Computed values

| Compound | System | Functional | Remark | Result |
|---|---|---|---|---|
| H abstraction from SiH2OC(CH3)(CHC(CH3)(O))* by the Ru/Si-terminated CsCl-type RuSi(110) surface to give SiHOC(CH3)(CHC(CH3)(O))* and H* | - | RPBE//rev-vdW-DF2 | not checked against measurements | ΔE_r (each adsorbed species calculated separately) 0.20 eV |
| H interstitial in amorphous In-Ga-O (In:Ga = 3:1) | -1 charge state, H–Ga and H–In bond lengths 1.53 and 2.27 Å, shortest H···O distance 2.14 Å | r²SCAN | a learned potential made the glass; this method's wavenumbers just missed their lab check | highest harmonic wavenumber of H 2108 cm-1; q_Bader(H) -0.41 e |
| isolated system of one neutral neon atom and one neutral indium atom | collision: head-on, energy: CM frame, electronic state: lowest found | scalar-relativistic CCSD(T) | not checked against measurements | minimum approach distance at an energy of 1 eV 2.103 Å; minimum approach distance at an energy of 3 eV 1.791 Å; minimum approach distance at an energy of 10 eV 1.487 Å; minimum approach distance at an energy of 30 eV 1.237 Å; minimum approach distance at an energy of 100 eV 0.973 Å; minimum approach distance at an energy of 300 eV 0.720 Å |
| amorphous SiO2 on amorphous InGaZnO4 | O atom (bonded to 1 Ga at 1.83 Å, 1 Zn at 2.03 Å and 1 In at 2.15 Å; 2.7 Å from the defect's centre; 3.9 Å into the amorphous InGaZnO4 from the interface) at an O vacancy with added H (charge +3; 1.8 Å into the amorphous InGaZnO4 from the interface) in a stack | HSE06 ΔSCF | atoms' shifts narrowly missed their lab check; one small model of the interface; includes a wider rearrangement of the stack; atoms move off their sites; the passivant doesn't stay bonded at the defect | O 1s CLS vs. the same atom with the defect absent 0.55 eV |
| monoclinic HfO2 | N–F defect pair (N(O)–F(O)), charge -1, spin 1/2, on the O site with 4 Hf at a mean 2.20 Å and the O site with 3 Hf at a mean 2.08 Å, about C1 symmetry, nucleus: Hf with 7 O at 2.05 to 2.23 Å, 3.38 Å from the atom with the most spin | DD-PBE0 on HSE06 geometries | - | net spin within the atom's Voronoi cell 0.029 electrons |
| gaseous SnH(NH2) | name: amidohydridotin | ωB97X-D3(BJ) | - | Sn–H interatomic distance (central atom to ligand) 1.771 Å; tin–nitrogen distance 2.005 Å; θ_H-Sn-N 92 deg |
| the gas-phase reaction Zr(NMe2)3(O2CH) → Zr(NMe2)3 + O2CH | - | a collision-limit estimate on ωB97M(2)//PBE0-D3(BJ) | not checked against measurements; the functionals disagree widely | upper bound on log10(k∞/s⁻¹) at 200 °C -42.2; upper bound on log10(k∞/s⁻¹) at 300 °C -31.5; upper bound on log10(k∞/s⁻¹) at 400 °C -24.0 |
| m-phase Hf0.25Zr0.75O2 with P21/c symmetry | σ = 0, single SQS configuration, Zr24Hf8O64 | GGA-PBEsol | not checked against measurements | energy relative to the polar o-phase (Pca2_1) -54.5 meV per formula unit |
| one indium atom incorporated on the tantalum sublattice of TaSi2 at 3.3 Å below the silicon-terminated (10-12) face | - | r2SCAN+rVV10 on rescaled rev-vdW-DF2 geometries | the same calculation in rev-vdW-DF2 missed its lab check on pure metals | substitutional impurity formation energy (μ_In set by gaseous InH3 minus 3/2 H2, μ_Ta by bulk solid Ta) 2.13 eV; segregation energy E_seg with respect to the same type of site at a depth of 4.2 Å (negative if this site is favoured) -0.50 eV |
| stack of α-In2Se3-type In2S3 (fourfold side up), α-In2Se3-type In2S3 (fourfold side down) and α-In2Se3-type In2S3 (fourfold side down) (bottom to top) in AcBbA BaAcB AbBcA stacking | sites labeled bottom to top, uppercase for anions and lowercase for cations | rev-vdW-DF2 with spin-orbit coupling | not checked against measurements; rough, as the gap is nearly or fully closed | valence band edge relative to the vacuum level above the top surface (at 0.29 of the distance from Γ to M) -7.187 eV; contribution of layer 1 from the bottom to the valence band maximum 0.00 %; contribution of layer 2 from the bottom to the valence band maximum 0.00 %; contribution of layer 3 from the bottom to the valence band maximum 100 %; E_CBM at wave vector 0.07 × ΓK w.r.t. the vacuum above the top surface -7.219 eV; fraction of the CBM state localized on layer 1 from the bottom 9 % |
| Si(100)(2×1) with two F atoms per dimer (one on each Si) | etch step (*Si)2(*SiF)SiF + HF(g) → (*Si)(*SiF)SiF2 + *SiH (HF breaking the Si-Si back bond; biaxially strained by +2%), 1.23 nm² surface cell | HSE06-D3(BJ)//r2SCAN+rVV10 | not checked against measurements | adsorption energy ΔE_ads of the unreacted species (more negative = more strongly bound) -0.33 eV; reaction energy ΔE_r (product relative to isolated reactants) -0.65 eV |
| isolated system of one neutral magnesium atom and one neutral sulfur atom | collision treated classically, repulsive wall only, lowest state found, as a function of relative translational energy | scalar-relativistic ωB97M-V | not checked against measurements | transport cross-section σ_tr at E = 100 eV 2.68 Å²; transport cross-section σ_tr at E = 300 eV 1.43 Å²; transport cross-section σ_tr at E = 1000 eV 0.664 Å²; transport cross-section σ_tr at E = 3000 eV 0.263 Å² |